Simulation summary

compound & space group & system & functional & net moment [μB per atom] \\
\hline
RbCrTi3O8 & Cm & - & PBE+U & 0.23 \\
Ru4GeSn & P-6m2 & on the lattice of Pt4GeSn & PBE & 0.29 \\
Ba₂Mn₃As₂O₂ & I-4m2, No. 119 & ε_[110] = -1%, uniaxial & HSE06 & 0.55 \\
yttrium titanium oxide (Y₃TiO₆) & P-62m, No. 189 & biaxially strained by +2.25% in the (0001) plane, cell otherwise fixed & PBEsol & 0.08 \\
VWSe₂Te₂ & P-6m2, No. 187 & - & rev-vdW-DF2 & 0.13 \\
zirconium titanium chromium nitride (Zr₂Ti₂CrN₅) & Immm, No. 71 & +4.5% [100] uniaxial strain, lateral dimensions fixed & PBEsol & 0.28 \\
CrMnSeTe & P3m1, No. 156 & cell parameters taken from CrFeSeTe & r2SCAN & 1.78 \\
molybdenum rhenium selenide (MoReSe₄) & Cm, No. 8 & cell parameters taken from MoReTe₄ & PBE & 0.00 \\
Co-Au-Ru-Al compound CoAuRuAl & Pmmm, No. 47 & pressure: 9 GPa & PBEsol & 0.54 \\
SbFeO₂F₂ & C2/c, No. 15 & pressure: 4 GPa & HSE03 & 0.00 \\
ruthenium cobalt silicide (RuCo₃Si₄) & R3, No. 146 & (0001)-plane biaxial strain: -2% & PBEsol & 0.11 \\
Ir-Mn compound IrMn & P4/mmm, No. 123 & (001)-plane biaxial strain: -1.2% & PBEsol & 0.00 \\